Calculated properties

Calculations on Cu2ZnAlS4 (I-42m) with r2SCAN yield a bulk modulus of 84 GPa.

Calculations on tetragonal NbGaSb (P4/nmm, #129) with r2SCAN yield a bulk modulus of 126 GPa.

With r2SCAN, we obtain for tetragonal SrRuIrAs2 (I-4m2, #119) a bulk modulus of 93 GPa.

Calculations on orthorhombic Ba4CoNbO8 (Cmmm, #65) with r²SCAN+U yield a bulk modulus of 101 GPa.

Calculations on cubic CuInBi (F-43m, #216) with r2SCAN yield a bulk modulus of 65 GPa.

Calculations on tetragonal Sc4Bi2N (I4/mmm, #139) with r2SCAN yield a bulk modulus of 78 GPa.

With r2SCAN, we obtain for hexagonal La3Al4Sn2 (P-62m, #189) a bulk modulus of 63 GPa.

Calculations on tetragonal Rb4Ca3Br10 (I4/mmm, #139) with r²SCAN+rVV10 yield a bulk modulus of 21 GPa.

With r2SCAN, we obtain for tetragonal EuRhAl4Si2 (P4/mmm, #123) a bulk modulus of 99 GPa.

With r2SCAN, we obtain for rhombohedral Sc2MgHf (R-3m, #166) a bulk modulus of 61 GPa.

With r2SCAN, we obtain for Ba4MgGe2N6 (Fddd) a bulk modulus of 75 GPa.

Calculations on rhombohedral Sr3Mg7Zn2 (R-3m, #166) with r2SCAN yield a bulk modulus of 32 GPa.

With r2SCAN, we obtain for hexagonal Mn6Ge2P (P-62m, #189) a bulk modulus of 146 GPa.

Calculations on monoclinic Y6CN2 (C2/m, #12) with r²SCAN+rVV10 yield a bulk modulus of 78 GPa.

With r²SCAN+rVV10, we obtain for monoclinic InTe5 (Cm, #8) a bulk modulus of 42 GPa.

Calculations on tetragonal ordered Sr0.25Ca0.75S (P4/mmm, #123) with r2SCAN yield a bulk modulus of 58 GPa.

With r²SCAN+rVV10, we obtain for KGdGeS4 (P21) a bulk modulus of 29 GPa.

Calculations on monoclinic Ge5F12 (P2_1/c, #14) with r²SCAN+rVV10 yield a bulk modulus of 20 GPa.

With r2SCAN, we obtain for Ba2MgB2S6 (C2/m) a bulk modulus of 45 GPa.

With r2SCAN, we obtain for monoclinic La2WO6 (P2/c, #13) a bulk modulus of 132 GPa.

Calculations on orthorhombic Ca5Si2As6 (Pbam, #55) with r2SCAN yield a bulk modulus of 52 GPa.

Calculations on monoclinic Cu3AsSe2S2 (C2, #5) with r2SCAN yield a bulk modulus of 74 GPa.

With r2SCAN, we obtain for orthorhombic Nb12Sn3Sb (Pmmm, #47) a bulk modulus of 173 GPa.

With r²SCAN+rVV10, we obtain for orthorhombic Ba2MgSnS5 (Cmc2_1, #36) a bulk modulus of 42 GPa.

Calculations on tetragonal ScIr2In (P4/mmm, #123) with r2SCAN yield a bulk modulus of 191 GPa.

Calculations on hexagonal chromium ditelluride (P6_3mc, #186) with r²SCAN+rVV10 yield a bulk modulus of 37 GPa.

Calculations on Sb4Te3 (R-3m) with r²SCAN+rVV10 yield a bulk modulus of 34 GPa.

With r2SCAN, we obtain for Pd4Au3Zn2 (C2/m) a bulk modulus of 160 GPa.

With r²SCAN+rVV10, we obtain for CaAg2SiSe4 (I222) a bulk modulus of 44 GPa.

Calculations on orthorhombic Ba6Sr5Ca (Immm, #71) with r2SCAN yield a bulk modulus of 10 GPa.

Calculations on Hf4SnSiC2 (P-6m2) with r2SCAN yield a bulk modulus of 159 GPa.

With r²SCAN+rVV10, we obtain for SrCuScTe3 (P21/m) a bulk modulus of 44 GPa.